{"compound": "Y2SeS2", "space_group": "No. 15", "method": "DFT (LDA)", "remark": "doubtful", "hole mass (harmonic mean over directions) [m_e]": 0.908}
{"compound": "NbIrCo2", "space_group": "P4/mmm", "method": "PET-OMat-S (machine-learned potential)", "elastic constant C44 [GPa]": 174.9, "Poisson's ratio (Hill average)": 0.257, "longitudinal speed of sound in a polycrystal [km/s]": 5.836, "transverse speed of sound in a polycrystal [km/s]": 3.337, "elastic Debye temperature [K]": 467.1}